Simulation summary

Formula & Symmetry & System & Theory & Remark & Initial-state In 3d core-level binding energy shift relative to the pristine crystal, averaged over 2 atoms at 3.4 Å from the defect center (lower value of 2 inequivalent site types at that distance) [eV] & Mean In 3d BE shift vs. defect-free bulk in the initial-state approximation (2 atoms 3.4 Å from the defect centre, higher-valued of 2 groups at this distance) [eV] & In 3d core-electron binding energy shift ΔCEBE referenced to defect-free bulk (initial-state model, mean of 2 atoms at a distance of 3.5 Å from the defect centre) [eV] & Initial-state In 3d core-level binding-energy shift relative to the perfect crystal (single atom 3.8 Å from the defect center, lower value of the 2 inequivalent sites at that distance) [eV] & Mean In 3d BE shift vs. defect-free bulk in the initial-state approximation (4 atoms 3.8 Å from the defect centre, higher-valued of 2 groups at this distance) [eV] \\
\hline
bixbyite indium(III) oxide & Ia-3, No. 206 & substitutional vanadium on the In site, q = +2, 6-fold coordinated In site, host In–O bond lengths 2.13–2.23 Å & r2SCAN meta-GGA & such values missed their lab check, which had only other elements & 0.67 & 0.81 & 0.71 & 0.69 & 0.79 \\